Computed values

Calculations on Mg on Si's site in 3C-SiC (F-43m) (3C polytype, charge +1, spin 3/2, about Td symmetry, nucleus: Si with 4 C at 1.86 to 1.89 Å, 1.86 Å from the atom with the most spin, mean of 12 alike) with HSE06 (remark: the isotropic part lacks core polarization) yield an A<sub>iso</sub>(²⁹Si) of 8.59 MHz and a ²⁹Si dipolar hyperfine coupling T (A∥ = a<sub>iso</sub> + 2T) of -0.40 MHz.